Simulation summary

We ran DFT (r2SCAN) on Ir1 Mo1 O6 (P2_1/c, #14) (remark: has imaginary modes) and found that its softest phonon mode frequency (negative if unstable) is -57 cm-1. When BaS2 (barium disulfide) (Immm, #71) is calculated with r2SCAN+rVV10 (remark: has imaginary modes), the softest phonon mode frequency (negative if unstable) is -11 cm-1 and the highest lattice vibrational frequency is 489 cm-1. We ran DFT (r2SCAN) on AlGeF5 (Immm) (remark: has imaginary modes) and found that its softest phonon mode frequency (negative if unstable) is -168 cm-1, its highest lattice vibrational frequency is 751 cm-1 and its highest LO phonon frequency at Γ is 751 cm-1. We ran r2SCAN+U on Cr4 F12 Fe1 (Immm, #71) (remark: has imaginary modes) and found that its softest phonon mode frequency (negative if unstable) is -190 cm-1. When NiV2O6 (P42/mnm) is calculated with r2SCAN+U (remark: has imaginary modes), the softest phonon mode frequency (negative if unstable) is -344 cm-1, the highest lattice vibrational frequency is 845 cm-1 and the highest LO phonon frequency at Γ is 845 cm-1. When Pt2Ge3 (Pnma) is calculated with DFT (r2SCAN) (remark: has imaginary modes), the softest phonon mode frequency (negative if unstable) is -36 cm-1 and the highest lattice vibrational frequency is 256 cm-1. We ran r2SCAN+U on MnInF5 (Immm) (remark: has imaginary modes) and found that its softest phonon mode frequency (negative if unstable) is -126 cm-1, its highest lattice vibrational frequency is 699 cm-1 and its highest LO phonon frequency at Γ is 699 cm-1. We ran DFT (r2SCAN) on Ag2 F5 Zn1 (Cc, #9) (remark: has imaginary modes) and found that its softest phonon mode frequency (negative if unstable) is -38 cm-1, its highest lattice vibrational frequency is 518 cm-1 and its highest LO phonon frequency at Γ is 518 cm-1. When Ca3 Mn2 O8 Sr1 (P4mm, #99) is calculated with r2SCAN+U (remark: has imaginary modes), the softest phonon mode frequency (negative if unstable) is -136 cm-1, the highest lattice vibrational frequency is 864 cm-1 and the highest LO phonon frequency at Γ is 787 cm-1.